DFT results

TlLu3Sc4O12 (Pm) | an optimally tuned hybrid (PBE-based) | tuned short-range Hartree–Fock exchange fraction 25.3 % | Wannier spread Ω of the orbital used for tuning 1.99 Å²
Pb3GeO5 (P1) | an optimally tuned hybrid (PBE-based) | tuned short-range Hartree–Fock exchange fraction 22.7 % | Wannier spread Ω of the orbital used for tuning 1.06 Å²